DFT results

We ran BEEF-vdW on rev-vdW-DF2 geometries on an ordered monolayer of the amine C18H39N (R-NH2 → RNH2*, R = octadecyl) on clean tantalum (110) surface (packing density 4.35 molecules/nm², 1 per supercell) (remark: this kind of calculation missed its lab check; such changes were mostly too negative) and found that its change in work function on coating is -2.77 eV.
When an ordered monolayer of the thiol C6H6S (R-SH → RS* + H*, R = phenyl, H* on a surface anion) on bare (1-102) surface of α-Al2O3 (packing density 4.11 molecules/nm², 2 per supercell) is calculated with optB88-vdW on rev-vdW-DF2 geometries (remark: this kind of calculation missed its lab check; such changes were mostly too negative), the change in work function on coating (the step in the vacuum level, with no band bending) is 0.33 eV.
We ran rev-vdW-DF2 on an ordered monolayer of the thiol C4H10S (R-SH → RS* + ½ H2, R = butyl) on clean palladium (111) surface (packing density 5.09 molecules/nm², 1 per supercell) (remark: this kind of calculation missed its lab check; r2SCAN+rVV10's magnetism here may be an artefact; such changes were mostly too negative) and found that its change in work function on coating is -1.77 eV.
When an ordered monolayer of the amine C4H11N (R-NH2 → RNH2*, R = butyl) on clean rutile TiO2 (110) surface (packing density 2.61 molecules/nm², 1 per supercell) is calculated with BEEF-vdW on rev-vdW-DF2 geometries (remark: this kind of calculation missed its lab check; sensitive to the slab's thickness; such changes were mostly too negative), the change in work function on coating (the step in the vacuum level, with no band bending) is -1.95 eV.
We ran BEEF-vdW on rev-vdW-DF2 geometries on an ordered monolayer of the phosphonic acid C11H26NO3P (R-PO(OH)2 → RPO3H* + ½ H2, R = 11-aminoundecyl) on bare Mo(110) (4.09 molecules per nm², 2 per cell) (remark: this kind of calculation missed its lab check; such changes were mostly too negative) and found that its change in work function on coating is -2.75 eV.
We ran optB88-vdW on rev-vdW-DF2 geometries on an ordered monolayer of the carboxylic acid C8H8O2 (R-COOH → RCOO* + ½ H2, R = benzyl) on bare Ir(111) (5.24 molecules per nm², 2 per cell) (remark: this kind of calculation missed its lab check; such changes were mostly too negative; noisy by about 0.05 eV) and found that its change in work function on coating is -2.05 eV.
When an ordered monolayer of the thiol C11H24S (R-SH → RS* + H*, R = undecyl, H* on a surface anion) on bare AlN(10-10) (4.32 molecules per nm², 2 per cell) is calculated with BEEF-vdW on rev-vdW-DF2 geometries (remark: this kind of calculation missed its lab check; such changes were mostly too negative), the change in work function on coating (the step in the vacuum level, with no band bending) is -0.34 eV.
We ran optB88-vdW on rev-vdW-DF2 geometries on an ordered monolayer of the phosphonic acid C18H39O3P (R-PO(OH)2 → RPO3H* + H*, R = octadecyl, H* on a surface anion) on uncoated hexagonal La2O3 (0001) (packing density 3.74 molecules/nm², 2 per supercell) (remark: this kind of calculation missed its lab check; such changes were mostly too negative; protons moved, so the layer isn't quite the equation's product; includes a rearrangement of the surface) and found that its change in work function on coating (the step in the vacuum level, with no band bending) is 0.23 eV.
We ran r2SCAN+rVV10 on rev-vdW-DF2 geometries on an ordered monolayer of the aminosilane C12H29NSi (O-H* + R-SiMe2(NMe2) → O-SiMe2R* + HNMe2, R = octyl) on Si(111), with one OH on each top Si atom (packing density 2.61 molecules/nm², 1 per supercell) (remark: this kind of calculation missed its lab check; such changes were mostly too negative) and found that its change in work function on coating (the step in the vacuum level, with no band bending) is -0.17 eV.
When an ordered monolayer of the sulfonic acid C18H38O3S (R-SO3H → RSO3* + ½ H2, R = octadecyl) on clean rhodium (111) surface (packing density 4.02 molecules/nm², 1 per supercell) is calculated with BEEF-vdW on rev-vdW-DF2 geometries (remark: this kind of calculation missed its lab check; such changes were mostly too negative), the change in work function on coating is -2.43 eV.
When an ordered monolayer of the alcohol C12H26O (R-OH → RO* + ½ H2, R = dodecyl) on clean TiN(100) (packing density 3.2 molecules/nm², 2 per supercell) is calculated with r2SCAN+rVV10 on rev-vdW-DF2 geometries (remark: this kind of calculation missed its lab check; such changes were mostly too negative), the change in work function on coating is 0.25 eV.
When an ordered monolayer of the sulfonic acid C12H26O3S (R-SO3H → RSO3* + H*, R = dodecyl, H* on a surface anion) on bare β-Ga2O3(010) (2.91 molecules per nm², 2 per cell) is calculated with rev-vdW-DF2 (remark: this kind of calculation missed its lab check; such changes were mostly too negative), the change in work function on coating (the step in the vacuum level, with no band bending) is -0.47 eV.
We ran rev-vdW-DF2 on an ordered monolayer of the carboxylic acid C9H18O2 (R-COOH → RCOO* + ½ H2, R = octyl) on bare Ni(111) (3.85 molecules per nm², 1 per cell) (remark: this kind of calculation missed its lab check; such changes were mostly too negative) and found that its change in work function on coating is -1.39 eV.